Q: What does r2SCAN on HSE06 geometries give for Li on Zn's site next to a vacancy of Zn in wurtzite ZnO (space group P63mc) (charge -1, spin 1, about C1 symmetry, nucleus: Zn with 4 O at 1.95 to 1.97 Å, 1.97 Å from the atom with the most spin, the higher in isotropic coupling's size of 2 such)?
A: The C_Q(⁶⁷Zn) is 11.0 MHz and the Voronoi spin population of the atom is 0.011 electrons.

Task: estimate the DD-PBE0 on HSE06 geometries result for the Mg_Zn–Li_Zn center in ZnGaInO₄ (space group No. 10) (Ga and Zn ordered in rows, charge +1, spin 1, about Cs symmetry, nucleus: Zn with 4 O at 1.96 to 2.04 Å, 2.04 Å from the atom with the most spin, mean of 2 alike).
Answer: C_Q(⁶⁷Zn) 14.6 MHz and Voronoi spin population of the atom -0.002 electrons